tetragonal Ag8Ge [#139] by r²SCAN+D3(BJ) -> volume 16.9 Å³ per atom
monoclinic Zr3HfLa4Ge4 [#12] by HSE06 -> volume 25.5 Å³ per atom
Ru2O3 [C2/c] by PBEsol -> volume 10.3 Å³ per atom
Cd3Hg2S4Te [Imm2] by LDA -> volume 26.2 Å³ per atom